Simulation summary

HISS gives Sc3SbSe2Te4 [R3m] a theoretical band gap of 0.79 eV. DFT-HSE06 predicts that ordered Hg$_{0.5}$Zn$_{0.5}$Se$_{0.5}$Te$_{0.5}$ [I2$_{1}$2$_{1}$2$_{1}$, no. 24] (at 8 GPa) has a theoretical band gap of 1.16 eV. mBEEF predicts that KVCl3 [P63/mmc] (remark: not the ground state) has a theoretical band gap of 1.71 eV. revM11 gives C40 CrSi$_{2}$ (-1% (0001) biaxial strain) a theoretical band gap of 6.15 eV. In the lab, unstrained CrSi2 (C40, P6222) shows a band gap of 0.35 eV (thermal gap, resistivity and Hall effect). AM05 gives PbB$_{2}$ZrS$_{5}$O [P1, no. 1] a theoretical band gap of 1.40 eV. DFT-HSE06 predicts that CuAl [P42/mmc] has a theoretical band gap of 0.00 eV. In the lab, CuAl (body-centered orthorhombic) shows a band gap of 0 eV (metallic, no gap). HISS+SOC predicts that Na$_{2}$GeBr$_{4}$ [Cmmm, no. 65] has a theoretical band gap of 3.91 eV. DFT-HSE06 gives ScTl$_{2}$InCl$_{6}$ [R3, no. 146] (under uniaxial strain of +3% in the [1$\bar{1}$00] direction) a theoretical band gap of 3.67 eV. r²SCANh gives KCdP [P4/nmm] a theoretical band gap of 1.49 eV. DFT (LDA) gives S [Cmcm, no. 63] (at 8 GPa) a theoretical band gap of 0.43 eV. Experimentally, S (Fddd) at ambient pressure has a band gap of 2.6 eV (300 K). GW (G₀W₀@HSE06) predicts that ordered KAuSe$_{0.25}$S$_{0.75}$ [Pm, no. 6] has a theoretical band gap of 3.65 eV. r²SCAN+D3(BJ) predicts that ZnN$_{6}$ [P2$_{1}$/c, no. 14] (under uniaxial strain of -1.5% in the [010] direction) has a theoretical band gap of 3.89 eV.